Re GB diffusion in bcc W (along the Σ3(112)[1-10] STGB); PBEsol (remark: the same calculation in r2SCAN missed its lab check); segregation energy from the W lattice interior, most stable bulk site as reference (negative = stable segregation) -0.25 eV